DFT results

* IrSnTe (P21/c): sX-LDA onset energy of strong light absorption (abs. coeff. 10/μm) 1.132 eV, spectral reflectance at 589 nm 47.79 %, real part of the complex refractive index at 589 nm 4.742, 589 nm extinction coefficient 1.833, real part of the complex refractive index at 193 nm 1.340, 193 nm extinction coefficient 2.378
* double perovskite Cs2AgAuCl6 (I4/mmm, No. 139), +1.6% uniaxial strain along [001]: GGA-PBEsol frequency of the lowest Γ-point optical mode (negative values denote imaginary frequencies) 34.90 cm⁻¹